Calculated properties

crystal & system & functional & remark & result \\
\hline
interstitial H in amorphous Ga2O3 & 180-atom sample no. 8 & HSE06 (relaxed in HSE06) + transition-state theory with r2SCAN prefactors & a learned potential made the glass; the activation energy is too high, to judge by measurements & log10 defect diffusivity (cm²/s), 100 °C, EF at conduction band minimum, trapping at q = -1 -17.8; log10 defect diffusivity (cm²/s), 200 °C, EF at conduction band minimum, trapping at q = -1 -14.3; log10 defect diffusivity (cm²/s), 300 °C, EF at conduction band minimum, trapping at q = -1 -12.2; log10 defect diffusivity (cm²/s), 400 °C, EF at conduction band minimum, trapping at q = -1 -10.7 \\
V_O in a-In-Ga-Zn-O (In:Ga:Zn = 5:1:6) & number of atoms: 162, sample index: 3 & DD-PBE0 + transition-state theory with r2SCAN prefactors & a learned potential made the glass; not checked against measurements; corrected for the glass's own relaxation & log₁₀ Dq (cm² s⁻¹), q = +2, at 100 °C -22.9 \\